cubic BN, N-vacancy-assisted migration of N-site P, path: the lowest for long-range travel, charge +1
functional: PBEsol
remark: not checked against measurements
lowest principal value of the migration dipole tensor, P$_{saddle}$ − ⟨P$_{ground}$⟩ with the ground state averaged over its orientations (positive when it dilates the lattice): -9.5 eV
ΔP$_2$ (ΔP$_1$ ≤ ΔP$_2$ ≤ ΔP$_3$), principal values of the saddle-point elastic dipole minus the orientation-averaged ground-state dipole, positive = expansive: 0.0 eV
maximum eigenvalue of the elastic dipole difference P$_{saddle}$ − ⟨P$_{gs}$⟩, with ⟨ ⟩ the average over orientations (positive = expansive): 34.5 eV